First-principles data

* CsFe2As2 [I4/mmm], (101) surface, 10.8 Å film: PBEsol magnetic moment per atom 0.48 μB/atom
* RhCo, (001) film, about 8 Å thick ({10-11} on the underlying hexagonal axes), with Ru for the outermost Co: r2SCAN magnetic moment per atom 0.78 μB/atom
* Ni [Fm-3m]: AM05 magnetic moment per atom 0.65 μB/atom [measured: saturation moment per atom 0.6 μB (fcc)]
* ferrite (iron), (111) facet, 9.8 Å film: PW91 magnetic moment per atom 2.57 μB/atom
* (110) B2 CoFe surface [#221], 10.0 Å film: r2SCAN magnetic moment per atom 2.36 μB/atom
* AlAsFe₆N₂ [#121]: r2SCAN magnetic moment per atom 1.18 μB/atom
* Co₃Fe₂Ni₃ [#47]: r2SCAN magnetic moment per atom 1.64 μB/atom
* hcp terbium: r2SCAN magnetic moment per atom 6.68 μB/atom [measured: saturation moment per atom 9.34 μB (extrapolated to 0 K)]